Calculated properties

added boron atom in amorphous WSi2, in one cell, at the highest saddle of the easiest endless path, with nearby atoms Si 1.96, Si 2.03, W 2.16, W 2.28, W 2.50 Å away
functional: r²SCAN
remark: a learned potential made the glass
Bader charge of B: -1.13 e
rough partial volume of B: 7.3 Å³
largest displacement of a host atom (one of Si): 1.11 Å

monoclinic HfO2 (P2_1/c, No. 14), pair made of hafnium-site tungsten and a vacancy on the hafnium sublattice, total magnetic moment 0 μB for q = -2 and 1 μB for q = -3
functional: DD-r2SCAN
remark: such barriers missed their lab check, and real ones can be far lower
classical capture barrier from the configuration-coordinate curves (electron capture at charge -2): 0.54 eV
Marcus capture barrier (electron capture at charge -2): 0.41 eV

the reaction SiCl4* → SiCl3* + Cl* on Si-terminated NbSi2(10-12) precovered with 3.3 N(CH3)2 per nm², 1.53 nm² cell
functional: harmonic transition-state theory on RPBE//rev-vdW-DF2
remark: the search may have missed a lower arrangement of the layer; may be too fast, as any rise to the separated fragments isn't counted
log10 of the reaction probability per collision from the gas (300 °C, if the layer doesn't block it): -22.3

In-Ga-Zn oxide (amorphous, 4:2:3 metal atomic ratio), In atom (neighbours O at 2.17, 2.18, 2.21, 2.21, 2.29 and 2.30 Å; nearest metal Zn at 3.02 Å; 7.31 Å from the defect) at an O vacancy holding one H (charge 0; as H on metal; the missing O was bonded to 3 In; nearest metals In at 2.1 Å, In at 2.2 Å, In at 2.3 Å, Ga at 3.0 Å and Zn at 3.4 Å)
functional: LAK on r2SCAN geometries
remark: not checked against measurements; a learned potential made the glass; it may ionize in a larger cell; the isotropic part lacks core polarization; this form is never the stable one in HSE06
isotropic ¹¹⁵In hyperfine coupling: 87.0 MHz
principal ¹¹⁵In hyperfine value (smallest in size): 86.0 MHz
principal ¹¹⁵In hyperfine value (middle in size): 86.0 MHz
principal ¹¹⁵In hyperfine value (largest in size): 89.0 MHz

non-crystalline Ga-Zn oxide of metal composition Ga:Zn = 1:1, Ga atom (bonded to 5 O; 3.98 Å from the defect) at an O vacancy (charge 0; the missing O was bonded to 2 Ga and 1 Zn; nearest metals Ga at 1.2 Å, Ga at 1.6 Å, Zn at 2.1 Å, Zn at 2.8 Å and Ga at 3.2 Å)
functional: LAK on r2SCAN geometries
remark: such values missed their lab check; a learned potential made the glass
quadrupole coupling C_Q of ⁷¹Ga: -16.3 MHz

non-crystalline In-Ga oxide of metal composition In:Ga = 1:2, In atom (bonded to 7 O; to 6 O without the defect; 2.65 Å from the defect) at interstitial H (charge +1; as a hydroxyl; nearest metals Ga at 2.3 Å, In at 2.7 Å, Ga at 3.1 Å, In at 3.3 Å and Ga at 3.3 Å)
functional: LAK on r2SCAN geometries
remark: such values missed their lab check, which had only other elements; a learned potential made the glass
quadrupole coupling C_Q of ¹¹⁵In: 238 MHz

ZrN (Fm-3m, No. 225), relaxed [111] tensile loading at a fixed hydrostatic pressure of 8 GPa, with the pressurized crystal as the stress and strain reference
functional: r²SCAN
transverse strain (along [1-10], at 15% tensile strain): -3.5 %
transverse strain (along [1-10], at 17.5% tensile strain): -3.8 %
transverse strain (along [1-10], at 20% tensile strain): -4.1 %

clean β-Si3N4(0001) surface, C atom (in C6H17N2Si; bonded to 3 H and N; C-N 1.50 Å; one of 3 alike) of reacted SiMe2(NMe2)2 (split into C6H17N2Si (on N and Si) and H (on N)), adsorbed at a surface density of 0.67 × 10¹⁴ per cm²
functional: r2SCAN+rVV10
remark: the surface is metastable, as it has a lower form; other products may be lower
bond length C-H: 1.09 Å
height above the adsorbate-free surface's top heavy atom: 2.4 Å

a-InGaZnO4:O_i, at a site where it rests at charge 0 as a peroxide ion, with O bonded to Ga at 1.87 Å, Zn at 2.24 Å, and O bonded to Zn at 2.02 Å, Zn at 2.17 Å, In at 2.31 Å, Fermi level at the conduction band minimum, against ½O2
functional: HSE06
remark: a learned potential made the glass; not checked against measurements, and a related check on crystals missed; a single hole may be bound too weakly; one site in one model
formation energy (charge -1): 0.39 eV

RuO(chd)* → Ru(chd)* + O* on the Ru(0001) surface, chd: 1,3-cyclohexadiene
functional: harmonic transition-state theory on RPBE//rev-vdW-DF2
remark: an adsorbate's ring lies on the surface, and has nearly left its metal; the barrier may be far too high, as the path may not begin at the reactant's lowest pose
log10 of the forward rate constant in s⁻¹ (200 °C): 13.0
log10 of the forward rate constant in s⁻¹ (300 °C): 13.1
log10 of the forward rate constant in s⁻¹ (400 °C): 13.1

SiH2Cl2* dissociation to SiH2Cl* and Cl* on CH3CH(CH3)O-precovered (4.4 nm⁻²), Si-terminated C54-TiSi2(111), slab cell with a surface area of 1.36 nm²
functional: harmonic transition-state theory on r2SCAN+rVV10//rev-vdW-DF2
remark: the same calculation in rev-vdW-DF2 missed its lab check on clean surfaces' barriers; the surface itself rearranges; the layer rearranges into a lower form than its reference; an adsorbed state may be short-lived; the layer has a lower arrangement that the search missed; counts from the reactant's rearranged layer; the top may be too high, as its layer is in a higher form than the reactant's; the search may have missed a lower arrangement of the layer; getting through the layer probably has a higher barrier
log10 of the forward rate constant in s⁻¹ (200 °C): -2.7
log10 of the forward rate constant in s⁻¹ (300 °C): -0.4
log10 of the forward rate constant in s⁻¹ (400 °C): 1.1

non-crystalline In-Zn oxide of metal composition In:Zn = 2:1, O atom (bonded to 2 In and 2 Zn; 2.95 Å from the defect) at an O vacancy holding two H (charge +2; as one H on metal and a hydroxyl; the missing O was bonded to 4 In; nearest metals In at 1.9 Å, In at 2.4 Å, In at 2.5 Å, In at 2.9 Å and Zn at 3.5 Å)
functional: HSE06 on r2SCAN geometries
remark: such values missed their lab check; a learned potential made the glass; the sign means little, as η is near 1
quadrupole coupling C_Q of ¹⁷O: 1.47 MHz